First-principles data

band-to-band tunnelling in the simulated diode, from HSE06-matched PBE bands gives 1.1 µm of Al3InP4, doped to 1e15 cm⁻³ (remark: an upper limit) a log₁₀ of the tunnelling current density J$_{t}$ at the breakdown voltage of -20 A/cm². HSE predicts that Rb2CdBr6 [P21/c] has a calculated E$_{gap}$ of 2.66 eV. GGA-PBE predicts that the H–Si–CH$_{2}$–Si–OCH$_{3}$ surface dimer under +1.5% strain has a steric and strain contribution to the energy of 0.19 eV per dimer and an ionisation energy I of 3.60 eV. a learned potential, on slabs that it relaxed and DFT didn't predicts that BaPt(SeO$_{3}$)$_{2}$ [No. 12] has an average surface energy of the equilibrium crystal shape from slabs relaxed with a machine-learned potential rather than DFT of 0.46 J/m², a relative area of the predominant {hkl} family on the equilibrium crystal shape (ECS), from MLIP-optimized slabs without DFT reoptimization of 51 %, a Wulff shape flatness (MLIP-relaxed slabs, no DFT relaxation) of 2.45, an elongation of the equilibrium crystal shape from slabs relaxed with a machine-learned potential rather than DFT of 1.15 and an ECS sphericity from MLFF-relaxed slabs without DFT relaxation of 0.75.